PW91 gives a neutral O interstitial in Cr2O3 (R-3c) (40-atom cell, Cr-rich) (remark: doubtful: it includes the strain energy of another functional's geometry) a formation energy of 6.83 eV.

PET-OMAD-S (machine-learned potential) predicts that the neutral point defect V_C (site 1 of 3) in hafnium carbide (Hf8C5) (R-3m, #166) (26-atom cell, C-rich) has a formation energy of 2.86 eV.

PBE+D4 gives the neutral point defect P_As in Al2PAs (P3m1, #156) (36-atom cell, from the pure elements) (remark: doubtful: it includes the strain energy of another functional's geometry) a formation energy of -0.30 eV.

optB88-vdW predicts that a neutral Nb vacancy in NbWS4 (P-6m2) (24-atom cell, from the pure elements) (remark: doubtful: it includes the strain energy of another functional's geometry) has a formation energy of 5.23 eV.

PET-OMat-S (machine-learned potential) gives the neutral point defect Sb_In (next to 4 Sb) in In3AsSb2 (P3m1, #156) (24-atom cell, from the pure elements) a formation energy of 1.09 eV.

PBE predicts that a neutral Co vacancy in CoNiSi4 (R-3m) (24-atom cell, from the pure elements) has a formation energy of 2.93 eV.

LDA predicts that the neutral point defect Zr_Hf in hafnium zirconium selenide (Hf2ZrSe6) (C2/m, #12) (27-atom cell, from the pure elements) (remark: doubtful: it includes the strain energy of another functional's geometry) has a formation energy of -0.14 eV.

PBE predicts that the neutral point defect O_i in epsilon-triiron nitride (24-atom cell, Fe-rich) (remark: doubtful: the cell's symmetry or starting geometry may have kept it from a lower structure) has a formation energy of 0.50 eV.